Calculated properties

[ωB97X-D3(BJ)] gaseous SnCl3(NHtBu)⁻, doublet, anion of: (tert-butylamido)trichlorotin: Hirshfeld charge on the Sn atom = 0.39 e, least positive Hirshfeld charge on one Cl atom = -0.39 e, most positive Hirshfeld charge on one Cl atom = -0.32 e, Hirshfeld charge on the tert-butylamido ligand = -0.32 e, Hirshfeld spin population on the Sn atom = 0.46, lowest Hirshfeld spin population on one Cl atom = 0.10
[ωB97X-D3(BJ)] gaseous SnF4(py), name: tetrafluoro(pyridine)tin: Hirshfeld charge on the Sn atom = 0.80 e, Hirshfeld charge on each F atom = -0.29 e, Hirshfeld charge on the pyridine ligand = 0.35 e
[ωB97X-D3(BJ)] gaseous SnMeEt⁺, doublet, cation of: ethyl(methyl)tin: Hirshfeld charge on the Sn atom = 0.81 e, Hirshfeld charge on the methyl ligand = 0.05 e, Hirshfeld charge on the ethyl ligand = 0.14 e, Hirshfeld spin population on the Sn atom = 0.61, Hirshfeld spin population on the methyl ligand = 0.14, Hirshfeld spin population on the ethyl ligand = 0.25
[ωB97X-D3(BJ)] gaseous SnMe(OH)2⁻, singlet, anion of: dihydroxo(methyl)tin: Hirshfeld charge on the Sn atom = 0.07 e, Hirshfeld charge on the methyl ligand = -0.31 e, Hirshfeld charge on each hydroxo ligand = -0.38 e
[ωB97X-D3(BJ)] gaseous SnS⁻, doublet, anion of: tin monosulfide: Hirshfeld charge on the Sn atom = -0.34 e, Hirshfeld charge on the S atom = -0.66 e, Hirshfeld spin population on the Sn atom = 0.84, Hirshfeld spin population on the S atom = 0.16
[ωB97X-D3(BJ)] gaseous SnCl4(OMe2)⁺, doublet, in loosely held pieces, cation of: tetrachloro(dimethyl ether)tin: Hirshfeld charge on the Sn atom = 0.58 e, least positive Hirshfeld charge on one Cl atom = -0.14 e, most positive Hirshfeld charge on one Cl atom = -0.06 e, Hirshfeld spin population on the Sn atom = 0.00, lowest Hirshfeld spin population on one Cl atom = 0.00, highest Hirshfeld spin population on one Cl atom = 0.01
[ωB97X-D3(BJ)] gaseous Sn(NEtMe)⁺, singlet, cation of: (ethylmethylamido)tin: Hirshfeld charge on the Sn atom = 0.79 e, Hirshfeld charge on the ethylmethylamido ligand = 0.22 e
[ωB97X-D3(BJ)] gaseous SnMe3(dmae), name: (2-dimethylaminoethoxo)trimethyltin: Hirshfeld charge on the Sn atom = 0.57 e, Hirshfeld charge on each methyl ligand = -0.12 e, Hirshfeld charge on the 2-dimethylaminoethoxo ligand = -0.20 e
[ωB97X-D3(BJ)] gaseous SnCl2(AsH3), name: (arsine)dichlorotin: Hirshfeld charge on the Sn atom = 0.32 e, Hirshfeld charge on each Cl atom = -0.28 e, Hirshfeld charge on the arsine ligand = 0.24 e
[ωB97X-D3(BJ)] gaseous SnCl2(NH2)⁻, singlet, anion of: amidodichlorotin: Hirshfeld charge on the Sn atom = 0.16 e, least positive Hirshfeld charge on one Cl atom = -0.43 e, most positive Hirshfeld charge on one Cl atom = -0.41 e, Hirshfeld charge on the amido ligand = -0.31 e
[ωB97X-D3(BJ)] gaseous SnMe2I2⁻, doublet, anion of: diiododimethyltin: Hirshfeld charge on the Sn atom = 0.24 e, Hirshfeld charge on each methyl ligand = -0.20 e, Hirshfeld charge on each I atom = -0.42 e, Hirshfeld spin population on the Sn atom = 0.49, Hirshfeld spin population on each methyl ligand = 0.07, Hirshfeld spin population on each I atom = 0.19
[ωB97X-D3(BJ)] gaseous SnCl3I⁻, doublet, anion of: trichloroiodotin: Hirshfeld charge on the Sn atom = 0.31 e, least positive Hirshfeld charge on one Cl atom = -0.35 e, most positive Hirshfeld charge on one Cl atom = -0.31 e, Hirshfeld charge on the I atom = -0.34 e, Hirshfeld spin population on the Sn atom = 0.34, lowest Hirshfeld spin population on one Cl atom = 0.07
[ωB97X-D3(BJ)] gaseous SnCl2(NH3)⁺, doublet, cation of: amminedichlorotin: Hirshfeld charge on the Sn atom = 0.69 e, Hirshfeld charge on each Cl atom = -0.07 e, Hirshfeld charge on the ammine ligand = 0.44 e, Hirshfeld spin population on the Sn atom = 0.59, Hirshfeld spin population on each Cl atom = 0.17, Hirshfeld spin population on the ammine ligand = 0.07
[ωB97X-D3(BJ)] gaseous SnH3Et, name: ethyltrihydridotin: Hirshfeld charge on the Sn atom = 0.38 e, Hirshfeld charge on each lone H on the central Sn = -0.09 e, Hirshfeld charge on the ethyl ligand = -0.10 e
[ωB97X-D3(BJ)] gaseous Sn(CH2tBu)Cl3⁺, doublet, cation of: trichloro(neopentyl)tin (remark: the ion is at best metastable): Hirshfeld charge on the Sn atom = 0.63 e, Hirshfeld charge on the neopentyl ligand = 0.52 e, Hirshfeld charge on each Cl atom = -0.06 e, Hirshfeld spin population on the Sn atom = 0.15, Hirshfeld spin population on the neopentyl ligand = 0.64, Hirshfeld spin population on each Cl atom = 0.06
[ωB97X-D3(BJ)] gaseous SnF, name: tin monofluoride: Hirshfeld charge on the Sn atom = 0.33 e, Hirshfeld charge on the F atom = -0.33 e, Hirshfeld spin population on the Sn atom = 0.95, Hirshfeld spin population on the F atom = 0.05